DFT results

- FeMoSe4 (P2/c): DFT (PBEsol) bulk modulus K 117 GPa